First-principles data

Calculations on AlCuCaBa (space group R3m) (in the BaCaCuGa lattice) with GGA-PBEsol yield a resistivity from phonons at 300 K (in the basal plane) of 64.01 μΩ cm, a resistivity from phonons at 300 K (along c) of 89.85 μΩ cm, an electron-phonon coupling constant λ of 0.551 and an electrons' mean free path at 300 K of 3.877 nm. With r²SCAN, we obtain for trigonal dititanium carbide (space group R-3m) a resistivity from phonons at 300 K (in the basal plane) of 24.66 μΩ cm, a resistivity from phonons at 300 K (along c) of 50.33 μΩ cm, an electron-phonon coupling constant λ of 0.403 and an electrons' mean free path at 300 K of 4.637 nm. Calculations on body-centered cubic elemental barium (+3% (001) biaxial strain) with GGA-PBEsol yield a resistivity from phonons at 300 K (in the basal plane) of 33.00 μΩ cm, a resistivity from phonons at 300 K (along c) of 33.46 μΩ cm, an electron-phonon coupling constant λ of 0.271 and an electrons' mean free path at 300 K of 9.183 nm. When unstrained Ba (Im-3m) is measured, the resistivity is 34 μΩ cm (298 K). When unstrained Ba (bcc, Im-3m) is measured, the resistivity is 35.7 μΩ cm (293 K). Calculations on Ba2P (space group I41/amd) with GGA-PBEsol (remark: doubtful) yield a resistivity from phonons at 300 K (in the basal plane) of 60.94 μΩ cm, a resistivity from phonons at 300 K (along c) of 82.49 μΩ cm, an electron-phonon coupling constant λ of 0.252 and an electrons' mean free path at 300 K of 6.026 nm. With r²SCAN, we obtain for Ru5Ni (space group P-6m2) (on the lattice of Ru5Pt) a resistivity from phonons at 300 K (in the basal plane) of 12.45 μΩ cm, a resistivity from phonons at 300 K (along c) of 18.62 μΩ cm, an electron-phonon coupling constant λ of 0.517 and an electrons' mean free path at 300 K of 4.724 nm. Calculations on Cu2AgMg (space group P4/mmm) (in the MgRhCu2 lattice) with r²SCAN yield a resistivity from phonons at 300 K (in the basal plane) of 2.964 μΩ cm, a resistivity from phonons at 300 K (along c) of 3.378 μΩ cm, an electron-phonon coupling constant λ of 0.189 and an electrons' mean free path at 300 K of 25.11 nm. With r²SCAN, we obtain for RhSn2 (space group I4/mcm) (on the lattice of CoSn2) a resistivity from phonons at 300 K (in the basal plane) of 8.531 μΩ cm, a resistivity from phonons at 300 K (along c) of 18.10 μΩ cm, an electron-phonon coupling constant λ of 0.303 and an electrons' mean free path at 300 K of 15.22 nm. With GGA-PBEsol, we obtain for Ti3N2 (space group R-3c) a resistivity from phonons at 300 K (in the basal plane) of 39.15 μΩ cm, a resistivity from phonons at 300 K (along c) of 25.99 μΩ cm, an electron-phonon coupling constant λ of 0.290 and an electrons' mean free path at 300 K of 6.131 nm. With r²SCAN, we obtain for MoTa5Si2 (space group P-4m2) (remark: doubtful) a resistivity from phonons at 300 K (in the basal plane) of 130.3 μΩ cm, a resistivity from phonons at 300 K (along c) of 185.3 μΩ cm, an electron-phonon coupling constant λ of 1.397 and an electrons' mean free path at 300 K of 1.231 nm. Calculations on Ag3GeS4 (space group I-42m) with r²SCAN yield a resistivity from phonons at 300 K (in the basal plane) of 176.6 μΩ cm, a resistivity from phonons at 300 K (along c) of 190.2 μΩ cm, an electron-phonon coupling constant λ of 0.790 and an electrons' mean free path at 300 K of 1.530 nm. Calculations on Ru2TiMg (space group P4/mmm) (in the MgVRu2 lattice) with r²SCAN yield a resistivity from phonons at 300 K (in the basal plane) of 13.85 μΩ cm, a resistivity from phonons at 300 K (along c) of 18.09 μΩ cm, an electron-phonon coupling constant λ of 0.551 and an electrons' mean free path at 300 K of 5.423 nm. With GGA-PBEsol, we obtain for CuZnSrGe2 (space group I-4m2) a resistivity from phonons at 300 K (in the basal plane) of 15.24 μΩ cm, a resistivity from phonons at 300 K (along c) of 19.71 μΩ cm, an electron-phonon coupling constant λ of 0.348 and an electrons' mean free path at 300 K of 12.06 nm. Calculations on TaTi2Ru (space group P4/mmm) with r²SCAN yield a resistivity from phonons at 300 K (in the basal plane) of 25.06 μΩ cm, a resistivity from phonons at 300 K (along c) of 51.52 μΩ cm, an electron-phonon coupling constant λ of 0.723 and an electrons' mean free path at 300 K of 3.685 nm. With GGA-PBEsol, we obtain for RhPt2 (space group P-3m1) a resistivity from phonons at 300 K (in the basal plane) of 8.757 μΩ cm, a resistivity from phonons at 300 K (along c) of 9.638 μΩ cm, an electron-phonon coupling constant λ of 0.550 and an electrons' mean free path at 300 K of 4.688 nm. With r²SCAN, we obtain for NiTi3 (space group P4/mmm) a resistivity from phonons at 300 K (in the basal plane) of 54.33 μΩ cm, a resistivity from phonons at 300 K (along c) of 74.65 μΩ cm and an electrons' mean free path at 300 K of 2.088 nm. With r²SCAN, we obtain for AlNiSrGe2 (space group I4mm) a resistivity from phonons at 300 K (in the basal plane) of 18.85 μΩ cm, a resistivity from phonons at 300 K (along c) of 16.07 μΩ cm, an electron-phonon coupling constant λ of 0.335 and an electrons' mean free path at 300 K of 10.63 nm. With r²SCAN, we obtain for TiHf2C3 (space group I4/mmm) a resistivity from phonons at 300 K (in the basal plane) of 22.24 μΩ cm, a resistivity from phonons at 300 K (along c) of 19.47 μΩ cm, an electron-phonon coupling constant λ of 0.250 and an electrons' mean free path at 300 K of 15.96 nm. Calculations on TiRuAl5 (space group P4/mmm) with r²SCAN yield a resistivity from phonons at 300 K (in the basal plane) of 16.01 μΩ cm, a resistivity from phonons at 300 K (along c) of 14.55 μΩ cm, an electron-phonon coupling constant λ of 0.304 and an electrons' mean free path at 300 K of 9.018 nm. Calculations on RuWNbC (space group P-6m2) with r²SCAN yield a resistivity from phonons at 300 K (in the basal plane) of 36.05 μΩ cm, a resistivity from phonons at 300 K (along c) of 63.86 μΩ cm, an electron-phonon coupling constant λ of 0.889 and an electrons' mean free path at 300 K of 2.590 nm. With r²SCAN, we obtain for SrAuCuSi2 (space group I-4m2) a resistivity from phonons at 300 K (in the basal plane) of 15.95 μΩ cm, a resistivity from phonons at 300 K (along c) of 10.29 μΩ cm, an electron-phonon coupling constant λ of 0.358 and an electrons' mean free path at 300 K of 10.66 nm. With r²SCAN, we obtain for CuRuTa (space group I4mm) a resistivity from phonons at 300 K (in the basal plane) of 25.27 μΩ cm, a resistivity from phonons at 300 K (along c) of 22.26 μΩ cm, an electron-phonon coupling constant λ of 0.110 and an electrons' mean free path at 300 K of 30.88 nm. Calculations on TiAlSb (space group P4/nmm) (on the lattice of TiGaSb) with r²SCAN yield a resistivity from phonons at 300 K (in the basal plane) of 41.64 μΩ cm, a resistivity from phonons at 300 K (along c) of 94.09 μΩ cm, an electron-phonon coupling constant λ of 0.937 and an electrons' mean free path at 300 K of 2.619 nm. With r²SCAN, we obtain for Zr2Lu3N4 (space group P-3m1) a resistivity from phonons at 300 K (in the basal plane) of 50.25 μΩ cm, a resistivity from phonons at 300 K (along c) of 94.37 μΩ cm, an electron-phonon coupling constant λ of 0.513 and an electrons' mean free path at 300 K of 3.677 nm. Calculations on bcc elemental sodium (-1.5% (111) biaxial strain) with GGA-PBEsol yield a resistivity from phonons at 300 K (in the basal plane) of 3.378 μΩ cm, a resistivity from phonons at 300 K (along c) of 3.585 μΩ cm, an electron-phonon coupling constant λ of 0.188 and an electrons' mean free path at 300 K of 40.03 nm. In the lab, unstrained Na (Im-3m) shows a resistivity of 4.29 μΩ cm, a resistivity of 4.27 μΩ cm (printed as conductivity) and an electron–phonon coupling constant of 0.16 (recommended thermodynamic lambda). Calculations on HfZrSn2As2 (space group P4mm) with r²SCAN yield a resistivity from phonons at 300 K (in the basal plane) of 23.82 μΩ cm, a resistivity from phonons at 300 K (along c) of 59.86 μΩ cm, an electron-phonon coupling constant λ of 0.728 and an electrons' mean free path at 300 K of 5.466 nm. Calculations on Pt5Ag (space group P4/mmm) (in the AgAl5 lattice) with GGA-PBEsol yield a resistivity from phonons at 300 K (in the basal plane) of 15.86 μΩ cm, a resistivity from phonons at 300 K (along c) of 27.79 μΩ cm, an electron-phonon coupling constant λ of 0.518 and an electrons' mean free path at 300 K of 5.822 nm. With GGA-PBEsol, we obtain for NbTaGe (space group I4mm) (in the TaNbSn lattice) a resistivity from phonons at 300 K (in the basal plane) of 44.05 μΩ cm, a resistivity from phonons at 300 K (along c) of 25.97 μΩ cm, an electron-phonon coupling constant λ of 0.510 and an electrons' mean free path at 300 K of 4.264 nm. With r²SCAN, we obtain for Zr2TaIr (space group P42/mmc) (on the lattice of Ti2TaIr) a resistivity from phonons at 300 K (in the basal plane) of 32.56 μΩ cm, a resistivity from phonons at 300 K (along c) of 36.52 μΩ cm, an electron-phonon coupling constant λ of 0.613 and an electrons' mean free path at 300 K of 3.356 nm. With r²SCAN, we obtain for CuTaGe2 (space group P4/nmm) (remark: doubtful) a resistivity from phonons at 300 K (in the basal plane) of 58.63 μΩ cm, a resistivity from phonons at 300 K (along c) of 118.9 μΩ cm, an electron-phonon coupling constant λ of 0.301 and an electrons' mean free path at 300 K of 6.907 nm. With r²SCAN, we obtain for Al5RhLa (space group P4/mmm) a resistivity from phonons at 300 K (in the basal plane) of 10.11 μΩ cm, a resistivity from phonons at 300 K (along c) of 27.17 μΩ cm, an electron-phonon coupling constant λ of 0.268 and an electrons' mean free path at 300 K of 14.38 nm. With r²SCAN, we obtain for CuAuBa2 (space group P4/mmm) a resistivity from phonons at 300 K (in the basal plane) of 28.25 μΩ cm, a resistivity from phonons at 300 K (along c) of 30.41 μΩ cm, an electron-phonon coupling constant λ of 0.638 and an electrons' mean free path at 300 K of 4.385 nm. Calculations on Sc2PN (space group R-3m) with GGA-PBEsol yield a resistivity from phonons at 300 K (in the basal plane) of 19.31 μΩ cm, a resistivity from phonons at 300 K (along c) of 40.21 μΩ cm, an electron-phonon coupling constant λ of 0.280 and an electrons' mean free path at 300 K of 10.42 nm.